Crystal  Symmetry  Case  Theory  Result
malayaite (CaSnSiO5)  -  (100) surface  DFT-r2SCAN  semilocal electron affinity 2.92 eV; semilocal ionisation energy 7.17 eV
rhombohedral Cu11Mn13O32  R32, no. 155  -  r2SCAN+U  volume 10.3 Å³/atom